First-principles data

## Bi₂FeO₆ in P4₂/mnm, (101)-oriented surface, FeO-terminated, with O beneath
r2SCAN meta-GGA results
vacuum work function: 6.6 eV

## TiW₃N₄ in Pm-3m, (111)-oriented surface, terminated by 3 N (out of 4 N), with TiW₃ beneath
r2SCAN meta-GGA results
vacuum work function: 4.4 eV

## Sr2NiScPO3 in P4/nmm, (110) surface, ending in half a plane of NiO2 over Sr2ScPO
r2SCAN meta-GGA results
vacuum work function: 4.0 eV

## Ti2AlN in R3m, (0001) surface, ending in Ti over N
r2SCAN meta-GGA results
vacuum work function: 4.8 eV

## kesterite Cu₂ZnGeTe₄, (101)-oriented surface, terminated by a half layer of Cu, with Te and Zn beneath
r2SCAN+rVV10 results
vacuum work function: 4.0 eV

## TiFeRhGa in F-43m, (110)-oriented surface, TiFeRhGa-terminated, with TiFeRhGa beneath
r2SCAN meta-GGA results
vacuum work function: 4.6 eV

## BaRhGe3 in I4mm, (101) surface, ending in half a plane of Ba over Ge and Rh
r2SCAN meta-GGA results
vacuum work function: 2.5 eV

## Cu₂MnTi₃S₈ in R-3m, (0001)-oriented surface, terminated by a half layer of Mn, with Cu beneath
r2SCAN meta-GGA results
vacuum work function: 4.5 eV

## Sc₅Te₂ in Cmcm, (110)-oriented surface, Sc-terminated, with Sc and Te beneath
r2SCAN meta-GGA results
vacuum work function: 3.2 eV

## GdGa in Cmcm, (110) surface, ending in Gd over Ga
r2SCAN meta-GGA results
vacuum work function: 2.4 eV

## Y₄RhAl in F-43m, (110)-oriented surface, terminated by 4 Y, with Y beneath
r2SCAN meta-GGA results
vacuum work function: 3.1 eV

## SrMgGa3 in I-4m2, (101) surface, ending in Mg over Ga
r2SCAN meta-GGA results
vacuum work function: 3.8 eV

## Sc₆Pd₇Al₁₆ in Fm-3m, (110)-oriented surface, terminated by a half layer of Al, with 2 Sc beneath
r2SCAN meta-GGA results
vacuum work function: 4.0 eV

## Ti₅CuSb₂ in I4/mcm, (100)-oriented surface, Ti-terminated, with Sb beneath
r2SCAN meta-GGA results
vacuum work function: 4.2 eV

## Sb₃Se₄ in C2/m, (20-1)-oriented surface, Sb-terminated, with Se beneath
r2SCAN+rVV10 results
vacuum work function: 4.5 eV

## Ag2HgGeTe4 in I-4, (110) surface, ending in Te over AgHg
r2SCAN+rVV10 results
vacuum work function: 5.5 eV

## Sc₃RuZn₂ in P4/mmm, (100)-oriented surface, RuZn₂-terminated, with 3 Sc beneath
r2SCAN meta-GGA results
vacuum work function: 4.1 eV

## SrMg₁₁Ag in C2/m, (010)-oriented surface, terminated by a half layer of Mg, with SrMgAg beneath
r2SCAN meta-GGA results
vacuum work function: 3.4 eV

## MnPd₃Pt₂ in Cmmm, (131)-oriented surface, MnPd₃Pt₂-terminated, with MnPd₃Pt₂ beneath
r2SCAN meta-GGA results
vacuum work function: 5.1 eV

## Ba₂AgSi₃ in Fddd, (010)-oriented surface, terminated by Ag (out of AgSi₂), with Si, 2 Si (out of AgSi₂), 4 Ba, AgSi₂, Si, Si, AgSi₂ and 4 Ba beneath
r2SCAN meta-GGA results
vacuum work function: 3.9 eV

## TiVInC in P-3m1, (10-10)-oriented surface, terminated by In (out of TiVIn), with TiV (out of TiVIn) and 2 C beneath
r2SCAN meta-GGA results
vacuum work function: 4.1 eV

## Bi2IrO6 in Pc, (11-1) surface, ending in 2 O over Bi
r2SCAN meta-GGA results
vacuum work function: 5.5 eV

## SrAg2 in Imma, (001) surface, ending in 2 Ag over Sr
r2SCAN meta-GGA results
vacuum work function: 3.7 eV

## Nd₂Ni₂In in P4/mbm, (100)-oriented surface, terminated by a half layer of In, with Ni beneath
r2SCAN meta-GGA results
vacuum work function: 3.7 eV

## LaSnO in P4/nmm, (100)-oriented surface, terminated by a half layer of LaSnO, with LaSnO beneath
r2SCAN meta-GGA results
vacuum work function: 2.9 eV

## CuMnHfSe4 in Imma, (110) surface, ending in MnHfSe3.5 (out of MnHfSe4) over Cu
r2SCAN meta-GGA results
vacuum work function: 5.2 eV

## Cu₂Cr₃TaS₈ in R-3m, (0001)-oriented surface, terminated by a half layer of S, with S beneath
r2SCAN meta-GGA results
vacuum work function: 6.0 eV

## Mg₃Ir₃Si₈ in F-43m, (111)-oriented surface, terminated by a half layer of Mg, with 6 Si beneath
r2SCAN meta-GGA results
vacuum work function: 3.8 eV

## C14 Laves phase TbTc₂, (10-11)-oriented surface, TbTc-terminated, with Tb beneath
r2SCAN meta-GGA results
vacuum work function: 2.9 eV

## rock-salt ScSb in Fm-3m, (110) surface, ending in ScSb over ScSb
r2SCAN+rVV10 results
vacuum work function: 4.3 eV

## L12 triiron aluminide, (100)-oriented surface, FeAl-terminated, with 2 Fe beneath
r2SCAN meta-GGA results
vacuum work function: 4.6 eV

## MnN₂Se₂ in C2/m, (001)-oriented surface, N-terminated, with N beneath
r2SCAN+rVV10 results
vacuum work function: 5.2 eV